First-principles data

1. AlAsGaIn₂Sb₃ [P1, #1]: DFT-HSE06 highest Γ-point phonon frequency of the simulation cell 329.7 cm⁻¹, excess enthalpy over a mechanical mixture of I$\bar{4}$ In$_{2}$GaAlAs$_{4}$ and I$\bar{4}$ In$_{2}$GaAlSb$_{4}$ 13.04 meV/atom
2. CoO [Cmc2$_{1}$, No. 36]: DFT-r2SCAN (remark: doubtful: it relaxed to a cell whose proportions differ from the given one's by over 8%) highest Γ-point phonon frequency of the simulation cell 533.2 cm⁻¹, largest on-site spin moment 2.398 μB [measured: CoO (NaCl type, Fm-3m): ordered moment 3.8 μB (for Co, extrapolated to 0 K)]
3. GaInAu$_{2}$Hf$_{2}$ [P$\bar{4}$m2, No. 115]: DFT-HSE06 highest Γ-point phonon frequency of the simulation cell 192.2 cm⁻¹, excess enthalpy over a mechanical mixture of F$\bar{4}$3m HfAuIn and F$\bar{4}$3m HfAuGa 11.89 meV/atom
4. Sc3InN4 [P-43m]: AM05 highest Γ-point phonon frequency of the simulation cell 612.4 cm⁻¹, excess enthalpy over a mechanical mixture of F$\bar{4}$3m InN and F$\bar{4}$3m ScN -3.388 meV/atom
5. PtPd$_{2}$ZrSc$_{2}$ [Immm, No. 71]: PET-OMat-S (machine-learned potential) highest Γ-point phonon frequency of the simulation cell 217.7 cm⁻¹
6. PoSe$_{2}$ [C2/m, No. 12]: PET-MAD-S 1.6+D3(BJ) (machine-learned potential) highest Γ-point phonon frequency of the simulation cell 185.7 cm⁻¹
7. MgCaSe$_{2}$ [P$\bar{4}$m2, No. 115]: DFT-PBEsol highest Γ-point phonon frequency of the simulation cell 278.9 cm⁻¹, excess enthalpy over a mechanical mixture of F$\bar{4}$3m MgSe and F$\bar{4}$3m CaSe 28.66 meV/atom
8. TlInS [P3m1]: DFT-HSE06 highest Γ-point phonon frequency of the simulation cell 205.4 cm⁻¹, excess enthalpy over a mechanical mixture of P$\bar{3}$m1 In$_{2}$S and P$\bar{3}$m1 Tl$_{2}$S -10.27 meV/atom
9. NiCN$_{2}$ [R$\bar{3}$m, No. 166], (0001)-plane biaxial strain: -4.5%: MACE-MPA-0 (machine-learned potential) highest Γ-point phonon frequency of the simulation cell 1958 cm⁻¹, E$_{strain}$ 27.26 meV/atom, average in-plane stress (tensile positive) -10.53 GPa
10. Au$_{2}$CaBaAsP [C2/m, No. 12]: DFT-r2SCAN highest Γ-point phonon frequency of the simulation cell 274.2 cm⁻¹, excess enthalpy over a mechanical mixture of P$\bar{3}$m1 BaCaAu$_{2}$As$_{2}$ and P$\bar{3}$m1 BaCaAu$_{2}$P$_{2}$ -0.352 meV/atom
11. chalcopyrite GaAgTe$_{2}$: DFT-HSE06 highest Γ-point phonon frequency of the simulation cell 204.0 cm⁻¹
12. AcLuO3 [Cm]: DFT-PBEsol (remark: doubtful: the cell's symmetry or starting geometry may have kept it from a lower structure) highest Γ-point phonon frequency of the simulation cell 551.4 cm⁻¹, excess enthalpy over a mechanical mixture of P$\bar{3}$m1 Ac$_{2}$O$_{3}$ and P$\bar{3}$m1 Lu$_{2}$O$_{3}$ 85.79 meV/atom
13. Ga$_{2}$CuLiSe$_{3}$S [Cm, No. 8]: DFT-r2SCAN highest Γ-point phonon frequency of the simulation cell 413.2 cm⁻¹, excess enthalpy over a mechanical mixture of I$\bar{4}$2m LiCuGa$_{2}$Se$_{4}$ and I$\bar{4}$2m LiCuGa$_{2}$S$_{4}$ 3.180 meV/atom
14. ZrRuCo2C [P4/mmm]: MACE-MPA-0 (machine-learned potential) highest Γ-point phonon frequency of the simulation cell 620.9 cm⁻¹
15. NiSn4 [Fmmm]: PET-OMat-S (machine-learned potential) highest Γ-point phonon frequency of the simulation cell 175.1 cm⁻¹
16. BaZnO2 [Cmcm]: DFT-PBEsol highest Γ-point phonon frequency of the simulation cell 643.0 cm⁻¹
17. ordered Ba$_{2}$Sb$_{0.75}$P$_{0.25}$ [Amm2, No. 38]: DFT-r2SCAN highest Γ-point phonon frequency of the simulation cell 158.9 cm⁻¹
18. Pt$_{5}$Mo [P2/m, No. 10]: EAM (force field) highest Γ-point phonon frequency of the simulation cell 178.4 cm⁻¹
19. Cu$_{3}$AsSe$_{2}$S$_{2}$ [Cmm2, No. 35]: PET-OMat-S (machine-learned potential) highest Γ-point phonon frequency of the simulation cell 298.2 cm⁻¹, excess enthalpy over a mechanical mixture of P$\bar{4}$3m Cu$_{3}$AsS$_{4}$ and P$\bar{4}$3m Cu$_{3}$AsSe$_{4}$ 6.555 meV/atom
20. CdSiPBi [I2$_{1}$2$_{1}$2$_{1}$, No. 24]: DFT-r2SCAN highest Γ-point phonon frequency of the simulation cell 413.4 cm⁻¹
21. Ni$_{2}$Rb$_{3}$CsO$_{4}$ [Amm2, No. 38]: PET-OMat-S (machine-learned potential) highest Γ-point phonon frequency of the simulation cell 767.9 cm⁻¹, excess enthalpy over a mechanical mixture of I4/mmm Cs$_{2}$NiO$_{2}$ and I4/mmm Rb$_{2}$NiO$_{2}$ 6.329 meV/atom
22. ordered Mo$_{0.75}$W$_{0.25}$O$_{3}$ [P4, No. 75]: DFT-HSE06 highest Γ-point phonon frequency of the simulation cell 1085 cm⁻¹
23. Ti$_{2}$S$_{4}$Br$_{3}$Cl [P1, No. 1]: HSE06+D3(BJ) highest Γ-point phonon frequency of the simulation cell 616.4 cm⁻¹
24. RhIrRuW [F222, No. 22]: MACE-MPA-0 (machine-learned potential) highest Γ-point phonon frequency of the simulation cell 210.1 cm⁻¹